Computed values

Task: estimate the transition-state theory on rev-vdW-DF2//r2SCAN+rVV10 (no better than guessing on published processes) result for the initial uptake of HfCl4 after the inhibitor CF3COOH (100 Pa; a layer with a one-molecule gap in each cell wherever it stays) on pair of bare Cu(111) and, as its reference, amorphous SiO₂ with 4.1 OH/nm² (precursor gas at 10 Pa) (remark: this method missed its lab check on sticking probabilities; first steps on ideal surfaces, not a film's selectivity; one patch of a glass that a learned potential made; the limits are for a further step that takes 1 s or no time; the slab has a lower form; this approach missed its lab check on selectivity; uptake on Cu(111) is rough).
Answer: lower limit of log10 of the uptake rate on Cu(111) over that on SiO2 (250 °C) -7.1, lower limit of log10 of the uptake rate on Cu(111) over that on SiO2 (350 °C) -10.1, upper limit of log10 of the uptake rate on Cu(111) over that on SiO2 (250 °C) -4.0 and upper limit of log10 of the uptake rate on Cu(111) over that on SiO2 (350 °C) 0.9